Simulation summary

HSE06 run on Al on Hf's site in a stack of amorphous HfO2 between TaN(001) electrodes, 8.9 Å from the electrode's outer plane at interface 2, in the amorphous HfO2, at a site bonded to 6 O, 8.0×10¹³ per cm² (remark: one site in one model; the defect moves or rebonds away from this site) finished: number of electrons the electrode gains from the defect, from Bader analysis = -0.03, Al–O bond length, the shortest bond of the Al atom = 1.81 Å, atoms-in-molecules (AIM) net charge on the aluminum atom = 2.58 e